Calculated properties

LAK with a full core hole on r2SCAN geometries run on underdense amorphous InGaZnO4 of density 5.24 g/cm³, O atom (neighbours Ga at 1.83 Å (which has 4 O), Zn at 1.92 Å (3 O), Zn at 2.04 Å (4 O)), defect-free quenched configuration #6, spectral broadening 1 eV, measured ZnO peak used as the energy calibration standard (remark: not checked against measurements; a learned potential made the glass) finished: peak cross-section of the O K-edge absorption (1st of 2 peaks) = 1.19 Mb, peak cross-section of the O K-edge absorption (2nd of 2 peaks) = 0.53 Mb